Simulation summary

formula & system & theory & remark & result \\
\hline
amine-functionalized monoclinic HfO$_2$(001) bearing 3.8 bridging NH$_2$ and 3.8 bridging OH groups per square nanometer & reaction [C6H6N]* + HfCl4 → Cl* + [C6H6N]HfCl3 at a full inhibitor layer of aniline (bound by aniline + NH2* → C6H6N* + NH3; 3.8 per nm²), 1.06 nm² surface unit cell & optB88-vdW//r2SCAN+rVV10 & not checked against measurements; the slab has a lower form & reaction energy (from the separated reactants to the separated products) 1.18 eV \\
TiN (100), bare & reaction Co(CO)3(NO) → Co(CO)3* + NO* at a full inhibitor layer of aniline (bound by aniline → C6H6N* + ½ H2; 4.5 per nm²), 1.78 nm² surface unit cell & rev-vdW-DF2//r2SCAN+rVV10 & not checked against measurements & reaction energy (from the separated reactants to the adsorbed products) 2.16 eV \\
amorphous SiO2 with 4.1 OH per nm² & reaction Ru(tmm)(CO)3 → Ru(tmm)(CO)2* + CO (Ru(tmm)(CO)3 = tricarbonyl(trimethylenemethane)ruthenium) at a full inhibitor layer of phenylphosphonic acid (bound by PhPO3H2 + OH* → PC6H6O3* + H2O; 3.4 per nm²), less one molecule per cell,, 1.45 nm² cell & optB88-vdW//r2SCAN+rVV10 & not checked against measurements; one patch of a glass that a learned potential made; the slab has a lower form & reaction energy (from the separated reactants to the adsorbed products) 1.65 eV \\